[r2SCAN ΔSCF] diamond cubic Si (space group Fd-3m), Au on Si's site next to interstitial H, charge -2, atom: Au with 1 H at 1.62 Å and 4 Si at 2.37 to 2.40 Å, part of the defect (remark: such values missed their lab check, which had only other elements; the reference defect: the ground state's spin is unsure; one k-point can split like atoms by about 0.3 eV; the frozen core may make Au's shifts too large): Au 4f BE shift due to initial-state effects, relative to the Au-on-Si defect at q = -1 = -0.03 eV